Simulation summary

Formula & Symmetry & Functional & Computed band gap [eV] \\
\hline
MgAl2HfO6 & P-3m1 & rev-vdW-DF2 & 1.8 \\